Compound; Space group; System; Method; Result
Al4Ga7AgTi4; Immm; (111)-oriented surface; RPBE; adsorption energy of OH by RPBE -0.80 eV
WTaTiC3; P3m1; -; r2SCAN meta-GGA; volume 10.5 Å³/atom
CuNa3Se2; R-3c; -; DD-r2SCANH with spin-orbit coupling; excess of the least direct gap over the band gap by DD-r2SCANH 0.62 eV
Mg3Se2S; Immm; -; r2SCAN+rVV10; formation energy -1.54 eV/atom